First-principles data

ordered In0.5Ga0.5Te (space group I222, #23) / DFT-LDA / volume: 27.3 Å³ per atom